compound; case; method; remark; s-orbital spin population in the atom's PAW sphere [electrons]; atomic p spin population (PAW sphere) [electrons]
amorphous InGaZnO4 with a low mass density of 5.53 g cm⁻³; "O atom (neighbours Zn at 2.01 Å (which has 5 O), Zn at 2.05 Å (4 O), In at 2.16 Å (5 O), In at 2.16 Å (4 O); 3.52 Å from the defect) at an O vacancy (charge +1; the missing O was bonded to 3 In and 1 Zn; nearest metals In at 1.9 Å, Zn at 2.2 Å, In at 2.5 Å, In at 2.8 Å and In at 2.9 Å)"; r2SCAN; "a learned potential made the glass; this form is never the stable one in HSE06"; 0.009; 0.066